Calculations on YCoC2 (space group Amm2, no. 38) with r2SCAN yield a formation energy of -0.5 eV per atom. Calculations on MgAl2Se4 (space group I-42m, no. 121) with PBEsol yield a formation energy of -0.9 eV per atom. With SevenNet-l3i5 (machine-learned potential), we obtain for Sr2Bi2O2Te3 (space group C2/m, no. 12) a formation energy of -1.4 eV per atom. Calculations on CsKTiF6 (space group P312, no. 149) with MS-PBEl yield a formation energy of -3.2 eV per atom. With WC, we obtain for Cd2Pb2SeTe3 (space group P3m1) (remark: doubtful: it includes the strain energy of another functional's geometry) a formation energy of -0.3 eV per atom. Calculations on InGaAlAs3 (space group Cm, no. 8) with AM05 yield a formation energy of -0.3 eV per atom. Calculations on Ga5AlP6 (space group P31m, no. 157) with PBEsol yield a formation energy of -0.4 eV per atom. With HSE06, we obtain for MgWSe4 (space group P2/c, no. 13) a formation energy of -0.5 eV per atom. Calculations on TaS2H (space group R3m, no. 160) with MACE-MPA-0+D3(BJ) (machine-learned potential) yield a formation energy of -1.0 eV per atom. With PBEsol, we obtain for Ba2PtO4 (space group Cmmm, no. 65) a formation energy of -1.8 eV per atom. Calculations on KZrAsO5 (space group C2/c, no. 15) with SevenNet-0 (machine-learned potential) yield a formation energy of -2.3 eV per atom. Calculations on CsAuHgTe2 (space group Cmme, no. 67) with SevenNet-0 (machine-learned potential) yield a formation energy of -0.5 eV per atom.